Simulation summary

Calculations on BaCu2SiTe3Se (Cm) with r2SCAN yield an average electron effective mass of 0.48 m_0.